{"formula": "unsupported 8-cation-layer HfO2 (-101) slab cleaved from the monoclinic P21/c phase", "case": "surface loading of 5 H2O for every 35 Å² of each face", "xc": "r2SCAN+rVV10", "remark": "not checked against measurements", "mean Bader charge on H2O at the surface with no bonds to cations [e]": 0.00, "mean d(M–H2O) for surface H2O bonded to 1 cation [Å]": 2.26, "average q_Bader of surface H2O bound to 1 cation [e]": 0.00}